DFT results

diffusion Monte Carlo on cohesion (with LDA's fixed nodes, against r2SCAN+rVV10) run on body-centered cubic F6S finished: correction by diffusion Monte Carlo to the cohesive energy = -0.15 eV per atom
diffusion Monte Carlo on cohesion (with LDA's fixed nodes, against r2SCAN+rVV10) run on orthorhombic AsBa4Br5 [Immm] finished: correction by diffusion Monte Carlo to the cohesive energy = -0.12 eV per atom
diffusion Monte Carlo on cohesion (with LDA's fixed nodes, against r2SCAN+rVV10) run on dehydroxylated pyrophyllite (Al2O11Si4) [P-1] finished: correction by diffusion Monte Carlo to the cohesive energy = -0.02 eV per atom
diffusion Monte Carlo on cohesion (with LDA's fixed nodes, against r2SCAN) run on tetragonal O6Sc2Sr3 [I4/mmm] finished: correction by diffusion Monte Carlo to the cohesive energy = -0.14 eV per atom